(0001) face of wurtzite-structure ZnO after hydroxylation, carrying 5.6 OH bridges per nm², surface Zn atom (bonded to 4 O; 1.3 Å below the adsorbate-free surface's top heavy atom; one of 4 alike) beside reacted GaEt3 (split into C4H10Ga (on O) and C2H5 (on Zn)), surface coverage 0.92 nm⁻²; r²SCAN on r²SCAN+rVV10 geometries (remark: the slab has an unscreened polarization field; other products may be lower); ground-state QTAIM charge of Zn: 1.29 e; Bader charge on Zn in the core-hole state, including the charge of the hole: 1.86 e; max–min spread in initial-state Zn 2p3/2 chemical shifts among like atoms: 0.11 eV
Re (P63/mmc), Zn on Re's site; r2SCAN; QTAIM atomic charge q(Zn): 0.11 e; μ(Zn): 0 μ_B; V_rel: -1.2 Å³; minimum Zn-Re distance: 2.74 angstrom